Simulation summary

Crystal  Space group  System  Method  Remark  Result
the gas-phase ligand exchange SiH2I2 + Al(CH3)2Cl → SiHClI2 + AlH(CH3)2  -  -  ωB97X-D3(BJ)  -  activation entropy at 298 K and 1 bar (from separated reactants, singlet path) -182.2 J/(mol K); zero-point contribution to the activation enthalpy (from separated reactants, singlet path) 5.5 kJ/mol
OH⁻-induced splitting of the Si–N bond of the water-solvated silicon nitride cluster SiF3-NHSiH3  -  microsolvated by 2 extra waters, 1 mol/L etchant, associative route  DLPNO-CCSD(T)/CBS//B3LYP-D4 plus ωB97M-V/SMD solvation  this method missed its lab check  Gibbs energy of the reactant complex relative to the separated reactants (25 °C) -5.2 kJ/mol; Gibbs energy of the first transition state relative to the separated reactants (Si-O forms and H transfer, 25 °C) 23.2 kJ/mol; Gibbs energy of the first intermediate relative to the separated reactants (adduct, 25 °C) -82.1 kJ/mol; Gibbs energy of the second transition state relative to the separated reactants (H transfer, 25 °C) -17.7 kJ/mol; Gibbs energy of the second intermediate relative to the separated reactants (adduct, 25 °C) -20.9 kJ/mol; Gibbs energy of the product complex relative to the separated reactants (25 °C) -103.3 kJ/mol
disilicon dinitride oxide (Si2N2O)  Cmc21, orthorhombic  point defect Fe_Si, total magnetization (μB): 5 for q = -1, 4 for q = -2  r2SCAN  such barriers missed their lab check, and real ones can be far lower  classical capture barrier from the configuration-coordinate curves (electron capture at charge -1) 0.17 eV; Marcus capture barrier (electron capture at charge -1) 0.14 eV
the Σ13 (001) twist grain boundary in fcc Ir  -  -  PBEsol + SOC + Landauer transport  the same calculation in r2SCAN missed its lab check  specific resistance 0.635 fΩ m²; mean electron reflection probability 55.0 %; Landauer conductance per area 0.8664 ×10¹⁵ S/m²
4H-carborundum  -  (Ti_Si + Ge_Si) complex, 4H stacking, defect charge 0, Si site with 4×C at 1.89 to 1.90 Å plus Si site with 4×C at 1.88 to 1.89 Å  r2SCAN  -  Bader charge of C (one atom 1.2 Å from the defect's centre) -2.23 e; Bader charge of C (mean over 2 atoms 2.5 Å from the defect's centre, the lower in value of 2 sorts there) -2.55 e; Bader charge of C (mean over 2 atoms 2.5 Å from the defect's centre, the higher in value of 2 sorts there) -2.47 e; Bader charge of C (one atom 3.4 Å from the defect's centre, the lower in value of 2 sorts there) -2.55 e; Bader charge of C (one atom 3.4 Å from the defect's centre, the higher in value of 2 sorts there) -2.46 e; Bader charge of Si (one atom 3.5 Å from the defect's centre) 2.77 e
molybdenum hemicarbide (Mo2C)  Pbcn, orthorhombic  interstitial O (O_i) diffusion, in the direction of most rapid transport, [001]  PBEsol + harmonic transition-state theory on rescaled r2SCAN geometries and vibrations  not checked against measurements; the lowest interstitial has a host atom off its site, which may take a high barrier to reach; in the undisturbed crystal it would dissolve less, bind to vacancies more strongly and perhaps move faster; most of the impurity would be trapped at vacancies, so a measured diffusivity would be lower; reaching this path from the most stable site may cost more  log10 of the diffusivity in m²/s (100 °C) -18.1; log10 of the diffusivity in m²/s (400 °C) -13.0; log10 of the diffusivity in m²/s (800 °C) -10.8; activation energy of diffusion (Arrhenius slope at 400 °C) 0.83 eV; log10 of the diffusion prefactor D0 in m²/s (400 °C) -6.9
monoclinic ZrO2  P21/c  Mg on Zr's site next to N on O's site, charge +2, spin 1/2, on the O site with 3 Zr at a mean 2.09 Å, about C1 symmetry, nucleus: Zr with 6 O at 2.00 to 2.30 Å and 1 N at 2.63 Å, 2.63 Å from the atom with the most spin  PBEsol on HSE06 geometries  -  quadrupole coupling eQVzz/h of ⁹¹Zr 54.1 MHz; net spin on the atom (in its Voronoi cell) 0.037 electrons
Ge(100)-(2×1) surface with one OH and one H per dimer (all OH on the same side of the dimer row)  -  etch step (*Ge)2(*GeH)Ge(OH) + HF(g) + HF(g) → (*Ge)2(*GeH)GeF + HF(g) + H2O(g) (HF replacing OH, with a second HF as the proton's relay), at the Ge (initially O 1.80 Å, Ge 2.44/2.45/2.52 Å) where the 1.80 Å bond breaks, 1.28 nm² cell area  transition-state theory on HSE06-D3(BJ)//r2SCAN+rVV10 with a CCSD(T) cluster correction  r2SCAN+rVV10 missed its lab check on barriers; the products lie above the transition state  log10 of the rate constant of crossing the barrier in s⁻¹ (from the adsorbed state, 25 °C) -1.1; log10 of the rate constant of crossing the barrier in s⁻¹ (from the adsorbed state, 250 °C) 5.1; log10 of the rate constant of crossing the barrier in s⁻¹ (from the adsorbed state, 600 °C) 8.4